the reaction Al(CH3CH(CH2)CH3)3* → Al(CH3CH(CH2)CH3)2* + CH3CH(CH2)CH3* on Al/Sc-terminated Al3Sc(111) precovered with 2.0 acac per nm² (2.03 nm² cell, acac: acetylacetonate) was studied in RPBE//rev-vdW-DF2 (remark: the layer rearranges into a higher form than its reference, and a lower one may exist; the top lies below the separated reactants or products), where its saddle-point energy with respect to the gaseous reactant equals 1.86 eV.
substitutional Ti on the W site of freestanding single-layer Janus WSSe (2H phase) was studied in HSE06, where its stable charge state at midgap Fermi level equals -1 e, its most positive thermodynamically stable charge equals 0.00 e and its most negative thermodynamically stable charge equals -2 e.
As on O's site in α-Al2O3 in R-3c (net spin 1 μB at charge 0 and 0 μB at charge -1) was studied in HSE06, where its mass-weighted displacement ΔQ between charge states 0 and -1 equals 1.28 amu^½ Å and its ΔR_max between charge states 0 and -1 equals 0.12 angstrom.
Within rev-vdW-DF2, the elementary step H2O(ads) → OH(ads) + H(ads) on Mo(110) at a toluene precoverage of 1.1 nm⁻² (in-plane cell area 1.75 nm²) (remark: this method missed its lab check on clean surfaces' barriers; the clean surface's cell may differ in width) is found to have a change in transition-state energy from the clean surface, with both energies relative to the gas of 0.07 eV.
Within PBEsol, the band of the skeletal bend at N bonded to two C and Si (mixed with the torsion of CH3 bonded to C; skeletal bend at CH2 bonded to C and N; the lower in wavenumber of 2 such; one mode per cell) at the reacting site before the step O-H* + O-SiH2(NEt2)* → (O)2SiH2* + HNEt2 (earlier: SiH2(NEt2)2 binds at O-H and loses NEt2 as HNEt2) on amorphous InGaZnO4 with 6.9 OH per nm² (1.2 nm² cell) (remark: not checked against measurements; one small patch, and a learned potential made the glass; rough, from few k-points) is found to have an IR band intensity per simulation cell (sum over both field directions parallel to the surface) of 3.5 km/mol.
water-mediated cleavage of the Si-O bond of Si(CH2NH2)(OH)2-OSiH3 in the aqueous phase (cluster stand-in for a low-k film or silane monolayer) (in neat water with 3 additional explicit waters, associative route) was studied in ωB97M-V/C-PCM//B3LYP-D4 (remark: this method missed its lab check; the change with temperature is unreliable), where its log10 of the Eyring rate constant per bond (s⁻¹) in pure water at 80 °C equals 3.7 and its log10 of the Eyring rate constant per bond (s⁻¹) in pure water at 160 °C equals 3.7.
Within r2SCAN, antimony on Si sites in the tetragonal MoSi2(110) / N-terminated WC-type TaN(0001) coincidence interface (1 solute per 0.71 nm², 4:9 surface unit cell match, twist angle 0.1°, TaN strain 2.8% and 2.5%) (remark: not checked against measurements; an idealized interface, with no sites tried inside the TaN; the solute relaxes over 1 Å off that site) is found to have a minimum segregation energy over all sites, relative to a substitutional site in bulk MoSi2 (negative if bound) of -1.55 eV.
A scandium dopant on a hafnium site complexed with a tantalum dopant on a hafnium site in monoclinic hafnium oxide (ground-state structure at each charge state q) was studied in DD-r2SCAN (remark: not checked against measurements), where its lowest eigenvalue of the elastic dipole tensor in charge state 0 (positive for lattice expansion) equals -6.9 eV, its intermediate principal elastic dipole component, charge 0 (sign convention: positive = expansive) equals -4.9 eV and its elastic dipole tensor, max. principal value (q = 0, > 0 for expansion) equals -4.3 eV.
Ni(cyclo[CCHCHCHCH])Cp adsorbed on Al-terminated Ni2Al3(10-11) was studied in rev-vdW-DF2, where its net QTAIM charge on the adsorbate equals -3.16 e, its work function change upon adsorption at one adsorbate per 1.93 nm² equals -0.08 eV and its harmonic ν_max of the adsorbate equals 3120 cm^-1.
Within optB86b-vdW on r2SCAN geometries, vacancy-assisted hafnium migration in AlIr in Pm-3m (substitutional on the Al site, paired with V_Al) (remark: not checked against measurements) is found to have a vacancy–solute binding energy, positive for attraction of 0.12 eV.
A Ga atom (neighbours O at 1.87, 1.90, 1.93, 1.97 and 1.98 Å; nearest metal In at 2.98 Å; 2.38 Å from the defect) at interstitial H (charge +1; as a hydroxyl; nearest metals Ga at 2.4 Å, In at 2.6 Å, Ga at 2.7 Å, Ga at 3.1 Å and Ga at 3.2 Å) in amorphous phase of In-Ga-Zn-O with 3:2:1 cation stoichiometry was studied in LAK on r2SCAN geometries (remark: such values missed their lab check; a learned potential made the glass; includes a lasting rearrangement of the glass; the sign means little, as η is near 1), where its quadrupole interaction constant C_Q of the ⁷¹Ga nucleus equals 13.8 MHz and its asymmetry parameter of the nuclear quadrupole interaction equals 0.94.
Within optB88-vdW//rev-vdW-DF2, the reaction SiH3CH3* → SiH2CH3* + H* on Si-terminated tetragonal MoSi2(112) precovered with 6.5 Br per nm² (1.24 nm² cell) (remark: the same calculation in rev-vdW-DF2 missed its lab check on clean surfaces' barriers; the surface itself rearranges; the layer rearranges into a higher form than its reference, and a lower one may exist; the layer has a lower arrangement that the search missed) is found to have a reverse reaction barrier with respect to separately adsorbed products of 1.24 eV.
Within BEEF-vdW on rev-vdW-DF2 geometries, an ordered monolayer of the carboxylic acid C11H5F17O2 (R-COOH → RCOO* + ½ H2, R = 1H,1H,2H,2H-perfluorodecyl) on clean Ir(111) (molecular coverage 2.24 nm⁻², 1 per periodic cell) (remark: not checked against measurements) is found to have a substrate workfunction (WF) before SAM deposition of 5.72 eV.
Within RPBE ΔSCF on r2SCAN+rVV10 geometries, a C atom (bonded to 3 H and Al; one of 3 alike) of intact adsorbed AlMe3 on TiN(111) with NH adsorbed at 100% of the lattice positions that the next N atoms would occupy (surface concentration Γ = 1.08 nm⁻²) (remark: its lab check passed, but had no case like this; an idealized termination; the hole is probably overscreened in this small cell) is found to have a binding energy of the C 1s photoemission line (zero at the Fermi level, calibrated using one measured line) of 283.74 eV.
A nitrogen dopant on an oxygen site complexed with a nitrogen dopant on an oxygen site in ordered Hf0.5Zr0.5O2 in Pc (polar orthorhombic phase, Hf and Zr in alternate (001) planes, charge +1, spin 1/2, on the O site with 1 Hf and 2 Zr at a mean 2.11 Å and the O site with 1 Hf and 2 Zr at a mean 2.11 Å, about C1 symmetry, nucleus: O with 2 Zr at 2.11 to 2.34 Å and 2 Hf at 2.14 to 2.16 Å, 2.53 Å from the atom with the most spin) was studied in PBEsol on HSE06 geometries, where its ¹⁷O Fermi contact term equals -5.19 MHz, its ¹⁷O anisotropic hfi parameter (A∥ − a)/2 equals -1.77 MHz, its ¹⁷O quadrupolar coupling constant C_Q equals -1.29 MHz and its atomic spin population (Voronoi partitioning) equals 0.009 electrons.
Within HSE06 on r2SCAN geometries, an In atom (bonded to 6 O at 2.14 to 2.24 Å) in amorphous phase of In-Ga-Zn-O with 1:4:1 cation stoichiometry (pristine structure from quench run 8) (remark: such values missed their lab check, which had only other elements; a learned potential made the glass) is found to have a C_Q(¹¹⁵In) of -127 MHz.
A substitutional selenium dopant complexed with a substitutional zinc dopant in diamond cubic silicon (charge +1, spin 1/2, about Cs symmetry, nucleus: Si with 4 Si at 2.35 to 2.36 Å, 3.8 Å from the atom with the most spin, mean of 2 alike, the higher in isotropic coupling's size of 2 such) was studied in HSE06 (remark: probably depends on the cell's size; the isotropic part lacks core polarization), where its ²⁹Si HFC A_xx (principal value of smallest magnitude) equals -2.55 MHz, its ²⁹Si A-tensor principal component of second-largest magnitude equals -2.66 MHz and its largest-magnitude principal component of A(²⁹Si) equals -11.7 MHz.
Within r2SCAN on HSE06 geometries, La on Hf's site next to Ti on Hf's site in HfSiO4 in I41/amd (charge +1, spin 1, about C1 symmetry, nucleus: Ti with 7 O at 1.91 to 2.10 Å, part of the defect, 3.03 Å from the atom with the most spin) is found to have an atomic spin population (Voronoi partitioning) of -0.005 electrons.
layered hexagonal GaN alloyed with Zn and Zr (8.33% and 8.33% of the cation sublattice, respectively), flat layers imposed (lattice-matched in plane to wurtzite (0001), biaxially strained by +2%, one SQS supercell (Ga40Zn4Zr4N48)) was studied in r2SCAN+rVV10 (remark: not checked against measurements), where its energy difference from the wurtzite film, E − E_film(wurtzite) equals 356.5 meV per formula unit.
Within RPBE, rhodium (Rh) in Fm-3m (under uniaxial tension along [211], all other stress components relaxed) (remark: past the first instability in r2SCAN) is found to have a tensile stress (true) at 10% extension of 23.9 GPa, a tensile stress (true) at 12.5% extension of 25.7 GPa, a tensile stress (true) at 15% extension of 25.9 GPa and a tensile stress (true) at 17.5% extension of 25.2 GPa.
Within r2SCAN, an O atom (bonded to 2 In and 2 Ga; 2.58 Å from the defect) at an O vacancy holding one H (charge -1; as H on metal; the missing O was bonded to 4 In; nearest metals In at 2.1 Å, In at 2.2 Å, In at 2.3 Å, In at 2.4 Å and Ga at 2.7 Å) in amorphous In-Ga oxide (In:Ga = 2:1) (remark: such values missed their lab check; a learned potential made the glass; it may ionize in a larger cell; metals trap two of the electrons, and in HSE06 such forms are almost never as stable as charge +1) is found to have an electric quadrupole coupling constant C_Q of the O-17 nucleus of 3.41 MHz and an asymmetry parameter of the nuclear quadrupole interaction of 0.56.
Zn on La's site in hexagonal La2O3 in P-3m1 (charge +1, spin 1, about Cs symmetry, nucleus: O with 1 Zn at 2.00 Å and 3 La at 2.45 to 2.63 Å, 3.1 Å from the atom with the most spin) was studied in r2SCAN on HSE06 geometries (remark: a lower, rearranged state exists), where its ¹⁷O quadrupolar coupling constant C_Q equals -2.63 MHz and its atomic spin population (Voronoi partitioning) equals 0.107 electrons.
The band of the symmetric Si-C stretch of CH3 bonded to Si (mixed with the symmetric Si-O stretch of O bonded to two Si; one mode per cell) at the reacting site before the step O-SiMe3* + Si2Cl6 → O-Si(SiCl3)Cl2* + SiMe3Cl (earlier: SiMe3(NMe2) binds at O-H and loses NMe2 as HNMe2; SiCl3 = trichlorosilyl) on hydroxylated (101) face of α-cristobalite SiO2 with 4.9 OH nm⁻² present as single silanols (in-plane cell area of 1.6 nm²) was studied in PBEsol (remark: not checked against measurements; less sure, as it couples to atoms that were held; rough, from few k-points), where its IR band intensity per simulation cell (sum over both field directions parallel to the surface) equals 8.2 km/mol.
Within harmonic transition-state theory on RPBE//rev-vdW-DF2, the reaction [CH3][N]1[SiH]2[N]([CH3])[C]12[CH3]* → cyclo[C(CH3)N(CH3)SiHN(CH3)]* on Ni/Si-terminated NiSi(010) (axes b < a < c) (remark: a pose with a barely broken bond is lower; it probably has a faster way to split; an earlier saddle may be higher; further bonds break past the saddle) is found to have a log10 k_fwd (s⁻¹) at 200 °C of 12.4, a log10 k_fwd (s⁻¹) at 300 °C of 12.5 and a log10 k_fwd (s⁻¹) at 400 °C of 12.6.